Relaxed structures from a DFT study of these cases:
- an O vacancy with added N near the interface of amorphous SiO2 on amorphous InGaZnO4 (model 2)
- an O vacancy near the interface of amorphous SiO2 on amorphous InGaZnO4 (model 2)

They can include metastable forms and reference structures, such as a clean host or a free molecule. Learned potentials proposed many of the starting structures, and made any amorphous part.

A periodic cell (Ga20In20NO149Si35Zn20, charge +3), relaxed in r2SCAN:
245
Lattice="11 0 0 0 11 0 0 0 26.7144" pbc="T T T"
In 10.975 8.982 0.006
O 6.997 1.329 0.127
In 8.309 5.674 0.067
O 1.318 6.906 0.083
O 3.541 9.107 0.096
Zn 10.671 3.383 0.578
O 7.275 3.826 0.597
O 6.654 6.844 0.714
O 6.738 9.412 0.884
O 9.642 10.467 0.85
Zn 5.842 0.094 0.996
Ga 2.505 10.508 1.096
Zn 2.804 7.649 1.195
O 9.848 7.759 1.299
Zn 2.341 2.558 1.658
Zn 0.039 6.232 1.662
O 4.154 0.053 1.83
O 3.881 6.255 1.792
O 1.493 9.084 1.802
O 0.991 4.136 1.928
O 9.709 2.4 2.012
O 1.476 0.853 2.145
O 9.138 5.316 2.059
In 8.49 9.149 2.165
Zn 10.46 0.573 2.258
In 5.71 6.635 2.595
In 7.955 3.412 2.663
O 3.455 3.315 2.959
O 1.161 6.672 3.236
O 6.589 1.978 3.308
In 2.786 5.251 3.297
O 7.485 7.656 3.351
Ga 4.502 10.232 3.497
O 8.97 10.751 3.464
In 0.065 3.365 3.636
O 6.82 5.083 3.609
Ga 1.55 8.468 3.636
Ga 8.57 6.057 3.691
O 6.32 10.167 3.716
O 3.471 8.716 3.752
Zn 4.788 2.381 3.927
Zn 1.873 0.664 4.124
Ga 7.345 0.636 4.362
O 9.292 4.055 4.406
O 3.773 0.626 4.501
O 4.442 6.241 4.474
O 0.831 9.918 4.567
O 0.424 1.724 4.757
Zn 10.14 0.122 5.063
Zn 6.878 8.678 5.056
O 1.728 4.551 5.179
O 9.435 6.727 5.187
Ga 5.839 5.171 5.31
O 8.648 1.327 5.526
Ga 3.725 7.729 5.513
O 4.745 3.609 5.569
O 1.76 7.753 5.615
In 0.363 6.112 5.958
O 6.667 6.813 5.997
O 5.031 9.037 6
O 6.19 0.904 6.128
O 8.21 9.528 6.212
Ga 3.003 3.673 6.275
In 9.252 3.119 6.438
O 7.239 4.352 6.381
In 4.313 0.064 6.496
Ga 1.012 9.391 6.463
Ga 8.264 5.981 6.622
O 2.669 1.888 6.783
Zn 6.306 2.697 6.944
O 10.948 10.905 6.884
O 4.014 6.774 7.135
Zn 7.869 0.283 7.203
O 9.785 5.062 7.168
O 2.623 9.94 7.198
Ga 0.918 1.345 7.404
Zn 5.719 7.705 7.49
O 10.766 8.359 7.613
O 10.987 2.869 7.693
Ga 8.929 8.725 7.67
O 1.111 6.018 7.928
O 8.14 2.082 8.04
O 3.346 4.275 8.027
O 8.137 7.052 8.227
Ga 2.851 6.154 8.379
O 4.46 0.414 8.68
Zn 3.195 2.029 8.728
O 5.676 2.895 8.72
Zn 0.02 4.583 8.759
O 8.18 9.922 8.897
In 3.491 9.595 9.069
O 1.569 1.005 9.195
Ga 0.48 7.704 9.242
O 5.28 8.464 9.162
Ga 4.716 4.275 9.42
O 2.348 7.813 9.436
Ga 8.519 2.581 9.754
Ga 8.644 6.108 9.792
O 10.476 6.375 9.966
Zn 9.538 10.556 10.149
In 5.508 1.442 10.227
O 9.012 4.317 10.185
O 3.354 5.656 10.192
O 9.886 1.43 10.258
Ga 0.609 1.991 10.412
O 5.956 5.281 10.389
O 3.772 2.863 10.459
In 6.776 8.97 10.488
O 10.95 9.162 10.535
O 0.924 3.826 10.573
O 7.333 2.069 11.107
O 7.972 7.219 11.104
Ga 3.6 7.381 11.154
O 3.212 9.478 11.177
Ga 2.754 4.194 11.341
O 5.773 10.745 11.401
Zn 10.513 4.824 11.739
O 8.411 9.839 11.662
N 5.913 4.917 11.787
In 1.363 10.173 11.755
O 1.131 1.229 12.025
O 5.305 7.998 11.967
O 4.571 4.734 12.284
In 9.618 8.185 12.272
Zn 7.02 3.49 12.561
In 7.431 0.43 12.659
O 2.787 7.038 12.732
O 10.561 6.433 12.753
In 6.8 6.564 12.883
In 4.463 9.734 12.938
O 2.177 4.167 13.055
O 0.434 9.041 13.399
O 10.268 3.63 13.461
O 8.053 4.875 13.535
O 6.268 2.051 13.561
In 0.964 2.468 13.682
Zn 1.084 6.943 13.667
O 2.574 10.389 13.701
O 9.1 0.76 13.753
O 8.182 7.813 13.872
In 3.561 5.473 14.061
O 5.777 10.687 14.21
Si 9.182 4.248 14.539
O 5.423 6.449 14.507
Si 1.264 9.927 14.542
Si 5.692 1.213 14.831
O 0.318 0.2 14.904
Si 9.666 0.123 15.097
O 4.194 1.694 15.188
O 2.157 6.569 15.305
O 1.77 2.822 15.439
O 8.368 3.143 15.388
Si 8.243 8.294 15.431
O 9.132 9.629 15.372
O 9.905 5.153 15.697
O 4.08 8.358 15.67
Si 5.406 7.419 15.822
O 6.687 8.379 15.91
O 1.55 9.07 15.857
Si 3.22 2.672 16.04
O 6.673 1.312 16.111
O 3.991 4.187 16.067
Si 2.594 7.874 16.186
O 9.32 0.953 16.425
Si 8.099 2 16.491
O 8.95 7.35 16.506
Si 9.473 5.938 17.074
O 5.199 6.39 17.051
Si 4.731 4.881 17.404
O 3.053 2.127 17.527
O 5.994 3.997 17.817
O 2.653 7.649 17.753
O 8.306 5.183 17.899
O 8.106 2.557 17.994
O 10.652 6.243 18.14
O 0.73 0.838 18.353
Si 7.466 3.941 18.505
O 3.684 4.901 18.613
Si 1.989 1.852 18.701
O 1.335 3.226 19.24
O 9.924 9.811 19.239
Si 2.64 7.972 19.337
Si 10.868 0.122 19.544
O 3.067 9.495 19.624
Si 10.897 6.592 19.719
O 2.944 1.158 19.81
O 1.173 7.57 19.857
O 7.407 3.909 20.113
Si 3.808 5.442 20.148
O 3.694 7.043 20.113
O 9.894 1.172 20.332
O 9.703 7.457 20.406
O 0.113 5.184 20.515
Si 2.599 10.754 20.525
Si 1.233 4.014 20.646
Si 9.316 9.02 20.566
O 0.998 10.667 20.631
O 5.238 5.147 20.762
O 7.72 9.064 20.919
O 2.645 4.726 20.999
Si 6.504 4.392 21.367
Si 9.376 0.603 21.767
O 0.969 2.898 21.799
O 9.835 10.001 21.813
O 7.756 0.533 21.898
O 3.239 10.808 21.983
Si 7.233 9.997 22.178
O 5.94 3.152 22.255
O 7.326 5.426 22.267
O 5.637 9.844 22.259
O 10.01 1.523 22.939
Si 4.442 10.617 23.007
Si 0.441 2.25 23.164
O 8.811 7.347 23.372
O 9.594 4.927 23.457
Si 8.237 5.833 23.52
O 5.059 1 23.574
Si 5.405 2.567 23.639
O 7.822 9.688 23.681
O 1.343 1.167 24.014
O 4.006 3.255 24.19
O 0.459 3.419 24.285
O 3.82 9.801 24.256
O 0.915 5.951 24.4
Si 8.844 8.625 24.354
Si 10.752 4.831 24.542
O 6.537 2.845 24.79
O 10.291 9.138 24.807
O 7.502 5.608 24.919
O 3.149 7.284 24.937
Si 3.98 8.627 25.323
O 5.553 8.267 25.409
Si 2.063 6.229 25.497
Si 1.157 1.199 25.622
Si 3.494 3.39 25.707
O 8.148 8.159 25.79
O 2.801 4.827 25.948
O 10.201 4.847 26.107
O 10.711 1.732 26.187
O 2.354 2.263 26.258
O 1.459 10.746 26.277
Si 6.391 2.817 26.398
Si 6.704 8.193 26.507
Zn 8.933 0.968 26.644
O 4.772 3.024 26.692

A periodic cell (Ga20In20NO149Si35Zn20, charge +5), relaxed in HSE06:
245
Lattice="11 0 0 0 11 0 0 0 26.7144" pbc="T T T"
O 6.949 1.251 0.037
In 8.247 5.542 0.021
In 10.97 8.989 0.021
O 1.321 6.902 0.102
O 3.587 9.127 0.082
Zn 10.691 3.37 0.593
O 7.282 3.721 0.6
O 6.673 6.771 0.717
O 9.588 10.484 0.789
Zn 5.76 10.986 0.825
O 6.695 9.331 0.876
Ga 2.516 10.509 1.091
Zn 2.837 7.661 1.15
O 9.935 7.855 1.436
Zn 2.376 2.568 1.676
Zn 0.054 6.26 1.682
O 4.159 0.056 1.833
O 3.884 6.29 1.843
O 1.555 9.08 1.822
O 1.02 4.132 1.969
O 9.129 5.338 2.047
O 1.462 0.864 2.144
O 9.775 2.446 2.101
In 8.468 9.183 2.112
Zn 10.415 0.592 2.171
In 5.721 6.632 2.592
In 7.998 3.445 2.691
O 3.488 3.328 2.985
In 2.801 5.249 3.305
O 1.169 6.658 3.308
O 7.468 7.706 3.322
O 6.644 2.06 3.404
O 8.981 10.759 3.426
Ga 4.537 10.274 3.503
In 0.073 3.362 3.647
O 6.861 5.125 3.618
Ga 8.568 6.158 3.626
Ga 1.592 8.459 3.64
O 3.511 8.756 3.8
O 6.345 10.233 3.767
Zn 1.864 0.562 4.049
Zn 4.809 2.389 3.956
Ga 7.411 0.682 4.351
O 9.319 3.998 4.446
O 4.471 6.239 4.507
O 3.775 0.624 4.552
O 0.828 9.89 4.57
O 0.642 1.825 4.855
Zn 6.928 8.715 5.039
O 9.476 6.711 5.138
O 1.781 4.561 5.21
Zn 9.945 10.692 5.162
Ga 5.884 5.185 5.307
Ga 3.785 7.758 5.51
O 8.72 1.261 5.574
O 4.794 3.61 5.626
O 1.815 7.781 5.639
In 0.422 6.132 5.88
O 6.729 6.834 5.982
O 5.121 9.051 6.016
O 8.4 9.528 6.117
O 6.209 0.937 6.238
Ga 3.051 3.678 6.284
In 9.172 3.14 6.448
O 7.256 4.381 6.413
In 4.383 0.028 6.518
Ga 1.111 9.415 6.498
Ga 8.323 5.999 6.575
Ga 0.807 1.572 6.704
O 0.051 10.927 6.848
O 2.659 1.928 6.909
Zn 6.272 2.744 7.048
O 9.83 5.067 7.126
Zn 7.872 0.329 7.244
O 4.051 6.899 7.18
O 2.725 9.905 7.261
Zn 5.8 7.717 7.479
Ga 9.009 8.753 7.644
O 10.973 2.814 7.71
O 10.839 8.423 7.653
O 1.135 6.078 7.889
O 3.333 4.404 7.964
O 8.104 2.159 8.066
O 8.219 7.094 8.182
Ga 2.874 6.207 8.342
Zn 0.083 4.58 8.643
O 4.45 0.38 8.757
Zn 2.847 1.573 8.825
O 8.195 9.954 8.819
O 5.787 2.986 8.907
In 3.572 9.496 9.108
Ga 0.5 7.679 9.247
O 5.375 8.461 9.173
Ga 4.496 4.134 9.358
O 2.399 7.698 9.531
Ga 8.697 6.173 9.745
O 1.511 0.571 9.757
Ga 8.386 2.643 9.801
O 10.522 6.292 9.913
O 6.016 5.514 10.024
Zn 9.554 10.561 10.091
O 9.739 1.456 10.249
In 5.412 1.469 10.3
O 8.819 4.389 10.29
O 3.426 5.501 10.303
O 3.552 2.749 10.351
Ga 0.458 1.912 10.488
In 6.814 9.018 10.482
O 10.928 9.114 10.527
O 0.787 3.765 10.563
O 8.009 7.273 11.082
O 7.245 2.117 11.211
Ga 2.517 4.091 11.236
N 6.109 5.286 11.225
Ga 3.527 7.367 11.239
O 3.215 9.343 11.232
O 5.733 10.739 11.428
O 8.398 9.877 11.632
In 1.401 10.324 11.583
O 5.488 4.313 11.672
Zn 10.338 4.853 11.709
O 5.304 7.947 12.023
O 0.855 1.268 12.184
In 9.685 8.257 12.219
In 7.379 0.405 12.677
O 10.565 6.469 12.689
O 2.769 6.718 12.728
Zn 7.108 3.366 12.839
In 6.878 6.686 12.912
O 2.505 3.904 13.02
In 4.457 9.738 12.967
O 0.495 9.067 13.298
O 10.277 3.74 13.518
O 8.007 4.92 13.483
O 6.106 1.998 13.592
Zn 1.058 7.015 13.647
O 2.576 10.484 13.613
O 9.021 0.804 13.758
In 0.915 2.476 13.776
O 8.305 7.836 13.865
In 3.407 5.339 14.234
O 5.774 10.639 14.257
O 5.381 6.262 14.388
Si 1.274 9.979 14.441
Si 9.153 4.332 14.556
O 0.281 0.198 14.859
Si 5.648 1.15 14.903
Si 9.634 0.168 15.083
O 4.152 1.593 15.307
O 8.278 3.201 15.311
O 2.062 6.564 15.322
Si 8.245 8.323 15.428
O 9.034 9.712 15.399
O 1.787 2.919 15.461
O 4.063 8.245 15.475
O 9.798 5.241 15.724
Si 5.373 7.298 15.688
O 6.646 8.258 15.733
O 1.595 9.108 15.74
O 6.693 1.317 16.117
Si 3.198 2.626 16.105
O 3.987 4.138 16.083
Si 2.586 7.894 16.129
O 9.359 1.073 16.374
Si 8.096 2.063 16.464
O 8.932 7.445 16.561
O 5.167 6.339 16.952
Si 9.403 6.013 17.128
Si 4.718 4.859 17.42
O 3.002 2.127 17.586
O 2.722 7.745 17.689
O 5.973 3.978 17.827
O 8.143 2.648 17.945
O 8.209 5.272 17.913
O 10.601 6.245 18.17
O 0.7 0.87 18.398
Si 7.446 3.979 18.515
O 3.67 4.931 18.612
Si 1.949 1.873 18.775
O 1.32 3.26 19.289
Si 2.66 8.017 19.29
O 9.893 9.843 19.257
Si 10.849 0.133 19.58
O 3.07 9.536 19.591
Si 10.906 6.625 19.734
O 1.189 7.594 19.763
O 2.907 1.185 19.877
O 7.392 3.905 20.112
Si 3.808 5.482 20.149
O 3.698 7.08 20.07
O 9.892 1.191 20.372
O 9.736 7.496 20.437
O 0.136 5.238 20.547
Si 2.585 10.751 20.54
Si 9.316 9.047 20.59
O 0.987 10.645 20.638
Si 1.24 4.06 20.688
O 5.25 5.191 20.731
O 7.726 9.073 20.946
O 2.66 4.767 21.013
Si 6.491 4.416 21.359
Si 9.373 0.62 21.801
O 0.97 2.953 21.846
O 9.833 10.022 21.837
O 7.759 0.54 21.947
O 3.226 10.749 21.994
O 5.904 3.194 22.248
O 7.338 5.439 22.241
Si 7.245 10 22.207
O 5.652 9.848 22.272
O 10.011 1.539 22.969
Si 4.448 10.615 22.998
Si 0.439 2.27 23.189
O 8.819 7.336 23.388
O 5.032 1.021 23.536
O 9.573 4.912 23.489
Si 8.225 5.831 23.51
Si 5.376 2.583 23.619
O 7.826 9.678 23.714
O 1.339 1.181 24.03
O 3.981 3.26 24.188
O 0.444 3.418 24.331
O 3.871 9.807 24.272
O 0.89 5.949 24.428
Si 8.846 8.605 24.372
Si 10.732 4.828 24.565
O 6.509 2.846 24.773
O 10.281 9.133 24.839
O 7.454 5.607 24.889
O 3.118 7.298 24.943
Si 3.995 8.611 25.308
O 5.55 8.181 25.407
Si 2.051 6.227 25.503
Si 1.148 1.208 25.634
Si 3.481 3.393 25.702
O 8.163 8.122 25.814
O 2.806 4.837 25.954
O 10.179 4.836 26.132
O 10.692 1.715 26.2
O 2.336 2.277 26.275
O 1.452 10.755 26.297
Zn 8.888 0.874 26.421
Si 6.364 2.76 26.375
Si 6.706 8.109 26.495
O 4.757 3.004 26.684

A periodic cell (Ga20In20NO149Si35Zn20, charge +4, net moment 1 μB), relaxed in HSE06:
245
Lattice="11 0 0 0 11 0 0 0 26.7144" pbc="T T T"
In 8.241 5.564 0.025
In 10.962 8.992 0.028
O 6.95 1.263 0.051
O 1.319 6.9 0.084
O 3.554 9.126 0.071
Zn 10.654 3.381 0.586
O 7.261 3.741 0.59
O 6.659 6.789 0.71
O 9.595 10.482 0.814
Zn 5.782 0.002 0.874
O 6.725 9.35 0.887
Ga 2.498 10.526 1.09
Zn 2.814 7.664 1.159
O 9.912 7.843 1.416
Zn 2.333 2.593 1.664
Zn 0.035 6.25 1.674
O 4.151 0.046 1.819
O 3.883 6.296 1.831
O 1.523 9.097 1.799
O 0.971 4.144 1.95
O 9.1 5.34 2.034
O 1.464 0.876 2.139
O 9.723 2.441 2.063
Zn 10.427 0.606 2.179
In 8.481 9.175 2.168
In 5.715 6.641 2.593
In 7.96 3.433 2.682
O 3.441 3.348 2.977
In 2.786 5.278 3.313
O 1.175 6.687 3.254
O 7.464 7.682 3.344
O 6.599 2.029 3.353
Ga 4.498 10.263 3.493
O 8.96 10.781 3.452
In 0.05 3.357 3.642
O 6.82 5.11 3.614
Ga 1.557 8.486 3.625
Ga 8.558 6.1 3.661
O 6.307 10.194 3.75
O 3.47 8.752 3.792
Zn 4.781 2.407 3.93
Zn 1.855 0.669 4.105
Ga 7.352 0.657 4.347
O 9.292 4.061 4.412
O 3.763 0.642 4.511
O 4.437 6.259 4.497
O 0.837 9.926 4.563
O 0.45 1.761 4.809
Zn 10.143 0.154 5.041
Zn 6.87 8.7 5.062
O 1.732 4.583 5.207
O 9.434 6.727 5.169
Ga 5.841 5.191 5.306
O 8.633 1.335 5.543
Ga 3.719 7.752 5.517
O 4.743 3.635 5.589
O 1.747 7.771 5.636
In 0.369 6.13 5.943
O 6.667 6.823 6.005
O 5.03 9.049 6.039
O 6.163 0.922 6.159
O 8.188 9.541 6.241
Ga 2.998 3.686 6.278
In 9.21 3.143 6.434
O 7.24 4.371 6.39
In 4.311 0.059 6.49
Ga 1.016 9.413 6.456
Ga 8.271 6 6.598
O 2.652 1.917 6.82
Zn 6.274 2.723 6.943
O 10.947 10.916 6.861
O 9.791 5.087 7.147
Zn 7.842 0.308 7.192
O 3.989 6.847 7.169
O 2.627 9.949 7.223
Ga 0.877 1.383 7.356
Zn 5.72 7.717 7.494
O 10.765 8.41 7.645
O 10.919 2.87 7.716
Ga 8.93 8.747 7.679
O 3.31 4.336 8.01
O 1.088 6.074 7.954
O 8.099 2.11 8.064
O 8.147 7.063 8.221
Ga 2.839 6.175 8.379
O 4.457 0.375 8.721
O 5.617 2.89 8.724
Zn 10.996 4.601 8.72
Zn 3.144 1.906 8.751
O 8.168 9.91 8.928
In 3.522 9.539 9.05
O 1.473 0.999 9.181
Ga 0.483 7.71 9.234
O 5.285 8.404 9.222
Ga 4.607 4.223 9.404
O 2.36 7.785 9.499
Ga 8.475 2.618 9.768
Ga 8.658 6.144 9.775
O 10.465 6.42 9.996
In 5.494 1.459 10.233
O 8.997 4.352 10.185
O 3.414 5.622 10.215
Zn 9.532 10.563 10.156
O 9.81 1.452 10.312
Ga 0.539 1.988 10.395
O 3.683 2.838 10.44
O 6.012 5.023 10.451
In 6.79 8.988 10.493
O 0.863 3.831 10.573
O 10.961 9.186 10.554
O 7.939 7.202 11.118
O 7.276 2.166 11.151
Ga 3.592 7.422 11.163
O 3.225 9.463 11.188
Ga 2.631 4.182 11.27
O 5.793 10.771 11.401
Zn 10.446 4.855 11.728
O 8.405 9.828 11.68
In 1.381 10.199 11.74
N 5.896 4.984 11.774
O 1.103 1.238 12.006
O 5.313 8.005 12.012
In 9.651 8.196 12.249
O 4.75 4.567 12.26
In 7.434 0.434 12.666
Zn 7.134 3.47 12.71
O 10.574 6.452 12.75
O 2.806 6.852 12.679
In 6.851 6.633 12.929
In 4.492 9.776 12.932
O 2.297 4.065 13.031
O 0.491 9.028 13.376
O 10.297 3.664 13.484
O 8.086 4.92 13.545
O 6.256 2.048 13.587
O 9.1 0.759 13.747
In 0.974 2.461 13.668
Zn 1.112 6.96 13.652
O 2.598 10.403 13.678
O 8.252 7.83 13.885
In 3.557 5.396 14.085
O 5.815 10.684 14.208
O 5.428 6.386 14.471
Si 1.296 9.925 14.524
Si 9.22 4.281 14.565
O 0.328 0.18 14.87
Si 5.722 1.194 14.865
Si 9.681 0.133 15.09
O 4.226 1.643 15.245
O 2.182 6.557 15.28
O 1.805 2.783 15.407
O 8.366 3.165 15.358
Si 8.271 8.304 15.448
O 9.115 9.663 15.403
O 4.105 8.317 15.627
O 9.911 5.174 15.73
Si 5.417 7.369 15.793
O 1.593 9.062 15.827
O 6.698 8.322 15.866
O 6.732 1.298 16.113
Si 3.23 2.631 16.054
O 3.996 4.152 16.057
Si 2.621 7.857 16.168
O 9.382 1.008 16.396
Si 8.14 2.023 16.481
O 8.981 7.376 16.527
O 5.207 6.347 17.012
Si 9.47 5.958 17.109
Si 4.739 4.847 17.399
O 3.037 2.123 17.542
O 2.678 7.639 17.729
O 6.005 3.967 17.798
O 8.277 5.213 17.896
O 8.153 2.591 17.973
O 10.645 6.231 18.171
O 0.729 0.837 18.365
Si 7.471 3.948 18.5
O 3.698 4.889 18.604
Si 1.983 1.845 18.724
O 9.922 9.81 19.242
O 1.341 3.22 19.263
Si 2.659 7.967 19.314
Si 10.874 0.109 19.552
O 3.082 9.49 19.584
Si 10.917 6.594 19.742
O 2.945 1.145 19.817
O 1.195 7.567 19.831
O 7.406 3.895 20.101
Si 3.822 5.44 20.138
O 3.708 7.039 20.088
O 9.91 1.165 20.338
O 9.735 7.465 20.43
O 0.141 5.192 20.535
Si 2.609 10.729 20.509
Si 9.332 9.022 20.576
O 1.011 10.636 20.617
Si 1.252 4.018 20.663
O 5.258 5.157 20.735
O 7.74 9.056 20.929
O 2.669 4.723 20.994
Si 6.508 4.393 21.352
Si 9.387 0.602 21.769
O 0.984 2.913 21.82
O 9.849 10.005 21.816
O 7.772 0.524 21.907
O 3.25 10.751 21.964
O 5.928 3.168 22.244
O 7.343 5.427 22.234
Si 7.258 9.988 22.187
O 5.665 9.835 22.26
O 10.012 1.528 22.937
Si 4.457 10.602 22.984
Si 0.438 2.257 23.17
O 8.812 7.336 23.377
O 5.042 1.005 23.53
O 9.582 4.92 23.464
Si 8.229 5.827 23.502
Si 5.384 2.567 23.614
O 7.841 9.681 23.694
O 1.331 1.172 24.021
O 3.987 3.246 24.175
O 3.86 9.793 24.246
O 0.439 3.415 24.3
O 0.9 5.941 24.412
Si 8.848 8.603 24.367
Si 10.735 4.828 24.548
O 6.512 2.835 24.77
O 10.286 9.118 24.836
O 7.463 5.597 24.882
O 3.132 7.29 24.931
Si 3.988 8.616 25.308
O 5.551 8.22 25.418
Si 2.055 6.228 25.493
Si 1.137 1.214 25.626
Si 3.479 3.388 25.688
O 8.155 8.123 25.8
O 2.812 4.835 25.935
O 10.17 4.841 26.107
O 10.683 1.726 26.186
O 2.326 2.284 26.256
O 1.442 10.765 26.288
Si 6.36 2.764 26.373
Zn 8.889 0.894 26.483
Si 6.709 8.135 26.505
O 4.75 2.999 26.672

A periodic cell (Ga20In20NO149Si35Zn20, charge +3), relaxed in HSE06:
245
Lattice="11 0 0 0 11 0 0 0 26.7144" pbc="T T T"
In 8.262 5.591 0.031
In 10.965 9.01 0.019
O 6.966 1.291 0.095
O 1.326 6.897 0.069
O 3.545 9.111 0.069
Zn 10.667 3.385 0.563
O 7.256 3.775 0.59
O 6.669 6.807 0.708
O 9.625 10.489 0.841
Zn 5.816 0.026 0.934
O 6.751 9.37 0.882
Ga 2.506 10.515 1.088
Zn 2.807 7.651 1.171
O 9.901 7.833 1.374
Zn 2.342 2.58 1.666
Zn 0.041 6.259 1.658
O 4.159 0.028 1.825
O 3.899 6.287 1.819
O 1.516 9.092 1.793
O 0.977 4.128 1.919
O 9.693 2.424 2.005
O 9.121 5.339 2.029
O 1.487 0.864 2.126
Zn 10.451 0.603 2.237
In 8.498 9.172 2.178
In 5.726 6.642 2.594
In 7.952 3.424 2.672
O 3.46 3.348 2.959
O 1.198 6.683 3.215
O 6.599 2.014 3.345
In 2.809 5.275 3.317
O 7.483 7.671 3.343
Ga 4.507 10.247 3.507
O 8.968 10.773 3.464
In 0.04 3.375 3.606
O 6.828 5.104 3.604
Ga 1.562 8.479 3.628
Ga 8.572 6.079 3.668
O 6.322 10.189 3.73
O 3.473 8.738 3.772
Zn 4.783 2.403 3.939
Zn 1.872 0.665 4.108
Ga 7.348 0.655 4.37
O 9.287 4.059 4.389
O 3.775 0.636 4.51
O 4.455 6.26 4.484
O 0.843 9.922 4.562
O 0.421 1.742 4.702
Zn 10.149 0.148 5.061
Zn 6.886 8.695 5.061
O 1.751 4.587 5.195
O 9.451 6.717 5.167
Ga 5.854 5.189 5.308
O 8.646 1.339 5.542
Ga 3.723 7.746 5.515
O 4.751 3.639 5.575
O 1.752 7.763 5.615
In 0.379 6.118 5.966
O 6.678 6.821 6.003
O 5.035 9.05 5.999
O 6.185 0.915 6.145
O 8.217 9.536 6.227
Ga 3.014 3.7 6.288
In 9.242 3.135 6.436
O 7.253 4.367 6.376
In 4.322 0.064 6.5
Ga 1.03 9.41 6.461
Ga 8.281 5.996 6.608
O 2.665 1.923 6.794
O 10.986 10.934 6.864
Zn 6.308 2.717 6.954
O 9.799 5.075 7.142
O 3.997 6.819 7.15
Zn 7.865 0.299 7.21
O 2.643 9.942 7.211
Ga 0.921 1.377 7.417
Zn 5.713 7.723 7.483
O 10.783 8.409 7.644
O 10.965 2.883 7.684
Ga 8.942 8.741 7.681
O 1.109 6.044 7.939
O 3.358 4.314 8.031
O 8.128 2.111 8.052
O 8.168 7.059 8.219
Ga 2.848 6.17 8.387
O 4.459 0.41 8.69
Zn 3.21 2.024 8.731
O 5.625 2.886 8.715
Zn 0.013 4.599 8.754
O 8.19 9.929 8.907
In 3.508 9.592 9.077
O 1.56 1.048 9.199
O 5.302 8.492 9.16
Ga 0.486 7.734 9.262
Ga 4.699 4.274 9.442
O 2.357 7.823 9.467
Ga 8.52 2.599 9.764
Ga 8.657 6.135 9.793
O 10.479 6.405 9.973
In 5.51 1.448 10.224
O 9.021 4.34 10.167
O 3.351 5.663 10.2
Zn 9.538 10.565 10.165
O 9.881 1.446 10.268
Ga 0.603 2.002 10.432
O 5.95 5.233 10.428
O 3.765 2.867 10.473
In 6.776 8.979 10.496
O 0.92 3.835 10.591
O 10.958 9.185 10.564
O 7.322 2.084 11.107
O 7.957 7.226 11.107
Ga 3.582 7.387 11.162
O 3.198 9.515 11.178
Ga 2.748 4.203 11.345
O 5.781 10.759 11.397
Zn 10.502 4.842 11.743
O 8.399 9.838 11.669
N 5.892 4.925 11.814
In 1.359 10.186 11.787
O 1.116 1.237 12.045
O 5.281 8.011 11.961
O 4.569 4.748 12.29
In 9.6 8.195 12.287
Zn 6.996 3.494 12.591
In 7.428 0.435 12.659
O 2.767 7.028 12.725
O 10.544 6.454 12.753
In 6.79 6.566 12.89
In 4.459 9.757 12.914
O 2.187 4.175 13.061
O 0.432 9.04 13.413
O 10.262 3.633 13.468
O 6.27 2.032 13.57
O 8.041 4.87 13.569
In 0.971 2.504 13.68
Zn 1.071 6.962 13.671
O 2.568 10.375 13.711
O 9.079 0.708 13.776
O 8.16 7.815 13.877
In 3.555 5.491 14.054
O 5.761 10.678 14.2
O 5.407 6.462 14.506
Si 9.175 4.232 14.553
Si 1.261 9.92 14.56
Si 5.691 1.194 14.836
O 0.306 0.176 14.926
Si 9.66 0.087 15.117
O 4.202 1.686 15.198
O 2.162 6.571 15.3
O 1.78 2.789 15.436
O 8.379 3.109 15.392
Si 8.231 8.274 15.443
O 9.14 9.592 15.401
O 9.902 5.123 15.715
O 4.079 8.35 15.703
Si 5.401 7.412 15.835
O 6.681 8.369 15.926
O 1.555 9.059 15.868
Si 3.225 2.659 16.046
O 6.674 1.285 16.111
O 3.983 4.175 16.075
Si 2.593 7.862 16.196
O 9.308 0.919 16.441
Si 8.095 1.972 16.495
O 8.923 7.307 16.502
O 5.205 6.368 17.048
Si 9.465 5.912 17.084
Si 4.732 4.864 17.403
O 3.054 2.113 17.53
O 5.996 3.979 17.804
O 2.639 7.615 17.757
O 8.311 5.152 17.914
O 8.094 2.531 17.994
O 10.641 6.236 18.142
O 0.738 0.827 18.357
Si 7.459 3.915 18.502
O 3.7 4.89 18.623
Si 1.996 1.835 18.705
O 1.348 3.208 19.247
O 9.932 9.8 19.233
Si 2.637 7.952 19.335
Si 10.876 0.107 19.54
O 3.063 9.476 19.602
Si 10.898 6.58 19.718
O 2.952 1.135 19.806
O 1.174 7.552 19.858
O 7.387 3.883 20.106
O 3.691 7.034 20.116
Si 3.811 5.435 20.153
O 9.902 1.156 20.323
O 9.711 7.45 20.405
O 0.117 5.171 20.504
Si 2.604 10.73 20.512
Si 1.238 4.006 20.644
Si 9.326 9.011 20.557
O 1.005 10.651 20.624
O 5.235 5.148 20.776
O 7.733 9.055 20.909
O 2.646 4.72 20.997
Si 6.501 4.384 21.361
Si 9.384 0.591 21.756
O 0.97 2.899 21.801
O 9.842 9.992 21.801
O 7.769 0.518 21.893
O 3.249 10.762 21.966
O 7.341 5.419 22.239
O 5.66 9.833 22.247
Si 7.254 9.982 22.172
O 5.941 3.151 22.254
O 10.013 1.514 22.924
Si 4.457 10.597 22.984
Si 0.436 2.248 23.158
O 9.593 4.925 23.445
O 8.814 7.335 23.367
O 5.05 0.992 23.541
Si 8.236 5.825 23.499
Si 5.396 2.554 23.624
O 7.839 9.673 23.675
O 1.335 1.169 24.009
O 3.999 3.239 24.175
O 3.856 9.781 24.239
O 0.441 3.413 24.279
O 0.914 5.937 24.395
Si 8.851 8.605 24.355
Si 10.744 4.829 24.531
O 6.521 2.822 24.782
O 10.29 9.116 24.822
O 7.484 5.591 24.884
O 3.149 7.278 24.92
Si 3.991 8.611 25.309
O 5.558 8.235 25.421
Si 2.065 6.225 25.483
Si 1.149 1.208 25.616
Si 3.486 3.384 25.687
O 8.156 8.129 25.786
O 2.815 4.829 25.925
O 10.178 4.846 26.087
O 10.702 1.731 26.173
O 2.34 2.275 26.243
O 1.454 10.759 26.274
Si 6.367 2.779 26.385
Si 6.719 8.154 26.505
Zn 8.914 0.95 26.585
O 4.755 3.006 26.675
